Simulation summary

Within HSE06 ΔSCF, a Si atom (bonded to 1 H at 1.48 Å and 3 Si at 2.35 to 2.36 Å; 1.0 Å into the Si from the interface) in a stack of SiO2 on Si(001) under 1.5% biaxial tension (remark: atoms' shifts narrowly missed their lab check; one small model of the interface; the frozen core made Si's shifts 12% too large in test molecules) is found to have a Si 2p core-level shift with respect to the mean binding energy in the silicon interior of -0.02 eV.
An O atom (bonded to 1 In and 2 Ga; 4.00 Å from the defect) at an O vacancy holding two H (charge 0; as two H on metals; the missing O was bonded to 2 In and 1 Zn; nearest metals In at 2.0 Å, In at 2.4 Å, Zn at 3.2 Å, Ga at 3.3 Å and Ga at 3.6 Å) in amorphous-phase InGaZnO4 was studied in LAK on r²SCAN geometries (remark: such values missed their lab check; a learned potential made the glass), where its C_Q (e²qQ/h) of ¹⁷O equals 4.78 MHz.
Within r²SCAN+rVV10, a gain peak (mostly the Ge-H stretch of GeH bonded to three Si) in the infrared difference spectrum (after less before, reacting groups only, field normal to the surface, 20 cm-1 line width) of the step SiH2Cl2(g) → SiHCl2* + H* (at neighbouring atoms of two dimers in one row (bare Ge and bare Ge)) on bare silicon (001) surface with a 2×1 reconstruction (cell area 2.4 nm²) (remark: not checked against measurements; this method's intensities are noisy on Si and Ge, and weak ones by twofold or more; the product may have lower forms) is found to have a height-matched single-line IR intensity gained per simulation cell of 17 km/mol.
Within rev-vdW-DF2 with HSE06 band edges, C on In's site in In3AlAs4 (P-43m) (an ordered alloy, with the pure elements as reservoirs) (remark: not checked against measurements) is found to have a formation energy ΔEf with the Fermi level at the center of the bandgap of 3.92 eV and a most stable charge state with the Fermi level at midgap of 1 e.
Within LDA on r²SCAN+rVV10 geometries, N substituting for O at the 180° domain wall on (010) in ferroelectric orthorhombic (Pca2_1) HfO2 (wall without tetragonal-mode reversal or polar-layer shift, one q = -1 defect per 53 Å² of wall, located at (0.25, 0.25, 0.25) in the non-polar parent cell, 4-fold O site) (remark: not checked against measurements; uncorrected for its images' field, which can attract the wall) is found to have a defect-to-DW binding energy (positive means attraction) of 0.004 eV and a magnitude of ΔE between the domains on either side of the wall of 0.002 eV.
Ru(CO)(acac) adsorbed on the (0001) facet of Ru (acac: acetylacetonate) was studied in rev-vdW-DF2, where its intra-adsorbate Ru–C bond length equals 2.02 Å.
A Si atom (in C6H16NSi; bonded to 2 H and N, and to 3 Cu of the surface) of reacted SiH3(NiPr2) (split into C6H16NSi (on Cu) and H (on Cu)) on bare Cu(111) (coverage 1.14 per nm²) was studied in PBEsol ΔSCF on r²SCAN+rVV10 geometries (remark: its lab check passed, but had no case like this; other products may be lower), where its Fermi-referenced Si 2p3/2 XPS binding energy calibrated to a single measured peak equals 100.07 eV.
An O atom (bonded to 4 Al at 1.82 to 2.03 Å; 2.8 Å into the amorphous Al2O3 from the interface) in a stack of Al2O3 on (110) In0.5Ga0.5As was studied in PBEsol ΔSCF on HSE06 geometries (remark: atoms' shifts narrowly missed their lab check; one small model of the interface; the alloy is an ordered stand-in), where its ΔEB(O 1s) referenced to the average line position inside the a-Al2O3 layer equals 0.02 eV, its initial-state component of the oxygen 1s chemical shift from the mean peak position inside the amorphous Al2O3 equals 0.42 eV and its final-state (relaxation) component of the O 1s chemical shift referenced to the mean peak position inside the amorphous Al2O3 equals -0.40 eV.
Strontium substituting for germanium (Sr(Ge)) in zinc-blende Ge0.5Si0.5 (F-43m) was studied in r²SCAN with HSE06 band edges (remark: a further charge may be stable), where its highest stable charge state equals 0.00 e.
Within r²SCAN ΔSCF on r²SCAN+rVV10 geometries, a C atom (bonded to 3 H and C; C-C 1.50 Å; one of 2 alike) of gaseous (2,4-dimethylpentadienyl)(ethylcyclopentadienyl)ruthenium (Ru(EtCp)(dmpd)) (molecule in vacuo) (remark: its lab check passed, but lacked some of these elements) is found to have a C 1s XPS binding energy on the vacuum scale with single-line experimental calibration of 290.26 eV, a C 1s binding energy shift relative to C bonded to 4 H in gas-phase CH4 of -0.58 eV, an initial-state contribution to the C 1s core-level shift relative to C bonded to 4 H in gas-phase CH4 of 0.37 eV and a screening term in ΔEB(C 1s) relative to C bound to 4 H in CH4(g) of -0.95 eV.
Within r2SCAN meta-GGA, the V_Al–B complex in copper dialuminide (I4/mcm) (remark: not checked against measurements) is found to have a log₁₀ cv for 50% B trapping at 100 °C (cv in vacancies per host atom) of -7.7, a log₁₀ cv for 50% B trapping at 400 °C (cv in vacancies per host atom) of -4.4 and a log₁₀ cv for 50% B trapping at 800 °C (cv in vacancies per host atom) of -2.8.
An I atom (bonded to 2 Ru and Al of the surface) of reacted TiI4 (split into I3Ti (on Al and Ru) and I (on Al and Ru)) on pristine RuAl(110) (surface coverage 1.00 nm⁻²) was studied in RPBE ΔSCF on r²SCAN+rVV10 geometries (remark: its lab check passed, but had no case like this; other products may be lower), where its Fermi-referenced I 3d5/2 XPS binding energy calibrated to a single measured peak equals 619.70 eV.
Si3Ge (P-4m2) with Te on 6.25% of the Ge sites (7.5×10²⁰ cm⁻³) (ordered alloy, periodic array of neutral dopants, at the undoped r2SCAN lattice, no spin-orbit coupling) was studied in r2SCAN meta-GGA (remark: not checked against measurements), where its energy of the lowest split conduction-band-edge level in the doped crystal relative to the undoped edge equals -0.314 eV, its CB-edge spectral weight in the lowest split level equals 81 %, its ΔEC on doping, 2nd-lowest sublevel of the split edge equals 0.236 eV and its unfolded spectral weight of the second-lowest component of the split conduction band minimum equals 14 %.
B substituting for Al at the 180° domain wall on (10-10) in wurtzite AlN (zigzag IDB* wall, defect charge q = 0, A_wall = 185 Å² per defect) was studied in PBEsol on r²SCAN+rVV10 geometries (remark: not checked against measurements), where its defect-to-DW binding energy (positive means attraction) equals 0.148 eV and its magnitude of ΔE between the domains on either side of the wall equals 0.000 eV.
gaseous OsH3 (name: osmium trihydride) was studied in ωB97X-D3(BJ), where its Hirshfeld partial charge on osmium equals 0.19 e, its q_Hirshfeld per H atom equals -0.06 e, its Hirshfeld spin density on Os equals 1.00 and its Hirshfeld spin population ρ_spin of each H equals 0.00.
Within ωB97M-V//r²SCAN+rVV10, the reaction N-H* + RuCp2 → N-Ru(C5H5)* + CpH (first ligand exchange) on β-Si3N4(0001) surface with 6.0 NH2/nm² and 6.0 NH/nm² (1.50 nm² surface cell) (remark: r2SCAN+rVV10 missed its lab check on barriers) is found to have an activation barrier relative to the adsorbed state of 3.06 eV, a ΔE‡ measured from the infinitely separated reactants of 2.43 eV, an Eb,rev referenced to the adsorbed products of 0.76 eV and a ΔE‡_overall, largest rise from any state to a subsequent one, desorption step included of 3.45 eV.
Within r²SCAN+rVV10, non-polar orthorhombic (Pbcn) Hf0.5Zr0.5O2 with Sc on 12.5% of the cation sites and Ta on 12.5% of the cation sites (stress-free, one quasi-random Hf12Zr12Sc4Ta4O64 cell) is found to have an effective coordination number of Sc of 5.8, a mean bond length at Sc sites of 2.106 Å, an effective coordination number of Hf of 5.8, a mean bond length at Hf sites of 2.078 Å, an effective coordination number of Zr of 5.8 and a mean bond length at Zr sites of 2.091 Å.
Within detailed balance with unit sticking on rev-vdW-DF2, Ni(CH2CHCH2)2/NiSi(111) with mixed Ni/Si termination (remark: this method missed its lab check on binding energies) is found to have a desorption rate constant at 200 °C, log10(k/s⁻¹) of -15.1, a desorption rate constant at 300 °C, log10(k/s⁻¹) of -9.3 and a desorption rate constant at 400 °C, log10(k/s⁻¹) of -5.3.
Off-center N on Mo's site in Mo (Im-3m) was studied in r2SCAN meta-GGA (remark: not checked against measurements), where its relative formation energy of N (most stable site = 0) equals 1.16 eV.
Within r²SCAN+rVV10, one CH4 molecule in amorphous SiO2 (at one cell's bottleneck, in a ring of 7 Si and 7 O atoms, centred 2.26 Å from the nearest atom of the undisturbed glass, closest contact H to O 2.13 Å, at the transition state) (remark: a learned potential made the glass) is found to have a rigid-host harmonic frequency ω of guest mode 7 (in descending order of frequency) of 1370 1/cm, a rigid-host harmonic frequency ω of guest mode 8 (in descending order of frequency) of 1340 1/cm, a rigid-host harmonic frequency ω of guest mode 9 (in descending order of frequency) of 1320 1/cm, a rigid-host harmonic frequency ω of guest mode 10 (in descending order of frequency) of 600 1/cm, a rigid-host harmonic frequency ω of guest mode 11 (in descending order of frequency) of 450 1/cm and a rigid-host harmonic frequency ω of guest mode 12 (in descending order of frequency) of 370 1/cm.
Within ωB97M-V/SMD//B3LYP-D4, the aqueous cleavage of the Si-O bond of Si(OH)2F-OSi(OH)3 (a cluster model of SiO2) by water (helped by NH4⁺) (plus 3 explicit H2O, etchant conc. 1 M, proceeding associatively) (remark: this method missed its lab check) is found to have a ΔG(separated reactants → reactant complex) at 25 °C of 8.2 kJ mol⁻¹, a Gibbs energy of activation Δ‡G for TS1 measured from the isolated reactants (formation of the Si-O bond, 25 °C) of 42.4 kJ mol⁻¹, a Gibbs free energy of the first intermediate (adduct) relative to the separated reactants at 25 °C of 36.2 kJ mol⁻¹, a ΔG of TS2 vs. separated reactants (H transfer, 25 °C) of 60.5 kJ mol⁻¹, a Gibbs free energy of the second intermediate (adduct) relative to the separated reactants at 25 °C of 53.8 kJ mol⁻¹ and a TS3 free energy referenced to the free reactants (H transfer, 25 °C) of 60.0 kJ mol⁻¹.
A surface O atom (bonded to H and Al, and to Si of the adsorbate; 0.1 Å below the adsorbate-free surface's top heavy atom) beside intact adsorbed SiHCl3 on a-Al2O3 (7.2 OH/nm²) (surface coverage 0.90 nm⁻²) was studied in r²SCAN+rVV10 (remark: one small patch, and a learned potential made the glass; the surface is metastable, as it has a lower form; at best metastable, as a reacted form is lower; a bond of the surface opens), where its length of the O–H bond equals 0.96 Å, its length of the O–Al bond equals 1.84 Å and its d(O–Si_ads) equals 1.85 Å.
orthorhombic platinum silicide (r²SCAN meta-GGA geometry, axes labelled c, a, b from longest to shortest) was studied in r²SCAN+SOC + Boltzmann transport with a constant mean free path (remark: the same calculation in r2SCAN missed its lab check; the lattice has imaginary phonons at 295 K in one or more functionals; the mean Hall coefficient's sign depends on the scattering that is assumed), where its low-field Hall coefficient R0 for H ∥ a at T = 295 K equals 1.72 ×10⁻¹⁰ m³/C, its 295 K ordinary Hall coeff. (low field, B along b, − for electrons, + for holes) equals -4.36 ×10⁻¹⁰ m³/C, its normal Hall coefficient at 295 K in a weak magnetic field parallel to c (negative for n-type conduction) equals 0.860 ×10⁻¹⁰ m³/C and its direction-averaged ordinary low-field Hall coefficient RH at 295 K (negative for electrons) equals -0.593 ×10⁻¹⁰ m³/C.
the gas-phase reaction Al(MeCp)(CH3)2 → Al(MeCp)(CH3) + CH3 was studied in a collision-limit estimate on ωB97M(2)//PBE0-D3(BJ) with Lindemann falloff (remark: not checked against measurements), where its upper-limit log10 k (k in s⁻¹) at 300 °C with 100 Pa of N2 as bath gas equals -11.2.